According to PBEsol, monoclinic BiO₂Sr₂Te₃Y (Cm, no. 8) (under biaxial strain of -1.2% in the (001) plane) has a mean electron mass of 0.56 electron masses.
According to BEEF-vdW, tetragonal C₄CoKO₄ (I4̄, no. 82) (remark: doubtful) has a mean electron mass of 4.27 electron masses.
At the HSE06 level, cubic ordered Zr₀.₇₅Ti₀.₂₅O₂ (P4̄3m, no. 215) (remark: doubtful) shows a mean electron mass of 2.50 electron masses.
According to r2SCAN+D3(BJ)-ATM, Li3AgI4 (Pc) has a mean electron mass of 0.35 electron masses.